Simulation summary

At the rev-vdW-DF2 level, SiH2Cl2 adsorbed on Ni-terminated δ-Ni2Si(100) (axes b < a < c) precovered with 5.7 Cl per nm² (1.05 nm² cell) (remark: the layer rearranges into a higher form than its reference, and a lower one may exist) shows a shortest Si–Ni bond length between adsorbate and surface of 2.23 Å, a shortest H–Ni bond length between adsorbate and surface of 1.55 Å, a d(Cl–Si) in the adsorbate of 2.06 Å and a longest Si-H bond length in the adsorbate of 1.74 Å.